DFT results

LDA gives ZnTiAg2 (Fm-3m) an electronic density of states near the Fermi level (within about 0.2 eV) of 0.460 states/eV per atom and an average band velocity magnitude at EF of 4.328 10⁵ m/s.
PBEsol predicts that CoGe2 (Cmce) ([010] axis strained by +1%, remaining dimensions unchanged) has an average nearest-neighbor distance ⟨dNN⟩ of 2.450 Å, a shortest Co–neighbor distance in the first coordination shell of 2.445 Å and a longest Co–X distance (X = first-shell neighbor) of 2.514 Å.